Q: What does PET-MAD-S 1.6 (machine-learned potential) give for Ag2ScMg [#123]?
A: The energy of mixing from ScAg and MgAg in the Pm-3m structure is 46.72 meV/atom.